Simulation summary

According to a mean-field microkinetic model on RPBE//rev-vdW-DF2 (worse than guessing on published processes), AB-type Rh-on-Rh(111) thermal ALD (A = Rh(acac)3, B = B2H6) (doses: 10 Pa for 2 s then 100 Pa for 10 s, with 5 s purges, acac: acetylacetonate) (remark: this model missed its lab check; the model has no sink for the precursor's carbon, so any that stays limits growth; saturation is unsure, as dense layers rebuild the surface; no growth of Rh, with solid B favoured; that may be false, as this functional puts deposition too far uphill) has a net Rh growth per cycle (100 °C) of 0.00 atoms/nm², a net Rh growth per cycle (200 °C) of 0.00 atoms/nm², a net Rh growth per cycle (300 °C) of 0.00 atoms/nm² and a net Rh growth per cycle (400 °C) of 0.00 atoms/nm².